Calculated properties

## gaseous Li8(OtBu)8 in the saturated vapor over solid Li8(OtBu)8, molecular solid, I-4, 1 f.u. per primitive cell
PBE0-D4//rev-vdW-DF2 results
remark: the same calculation in rev-vdW-DF2 missed its lab check on differences between like compounds; melting and decomposition are ignored; this method overstates metal-organics' vapor pressures, on average over tenfold; the crystal's structure is less sure, from a coarse mesh
mol. frac. at temp. where VP is 1 Torr: 1

## gaseous TiC10H30N6Si in the saturated vapor over solid Ti2(C6H18N4Si)2(NMe2)4 (C6H18N4Si has SMILES CN(C)[Si]([N-2])(N(C)C)N(C)C), molecular crystal, space group P-1, 1 formula unit per primitive cell
r2SCAN+rVV10//rev-vdW-DF2 results
remark: the same calculation in rev-vdW-DF2 missed its lab check on differences between like compounds; melting and decomposition are ignored
mol. frac. at temp. where VP is 1 Torr: 1.2e-15

## gaseous Os2(C5HF6N2)2(CO)6 in the saturated vapor over solid Os2(C5HF6N2)2(CO)6 (C5HF6N2 has SMILES FC(F)(F)c1cc(C(F)(F)F)[n-]n1), molecular crystal, space group P-421m, 2 formula units per primitive cell
PBE0-D4//rev-vdW-DF2 results
remark: the same calculation in rev-vdW-DF2 missed its lab check on differences between like compounds; melting and decomposition are ignored; this method overstates metal-organics' vapor pressures, on average over tenfold
mol. frac. at temp. where VP is 1 Torr: 1

## gaseous ZrC14H28O5 in the saturated vapor over solid Zr2(acac)2(OiPr)6, molecular solid, P-1, 1 f.u. per primitive cell
r2SCAN-D4//rev-vdW-DF2 results
remark: the same calculation in rev-vdW-DF2 missed its lab check on differences between like compounds; melting and decomposition are ignored; this method overstates metal-organics' vapor pressures, on average over tenfold; the volume may be wrong, to judge by measurements
mol. frac. at temp. where VP is 1 Torr: 5.5e-05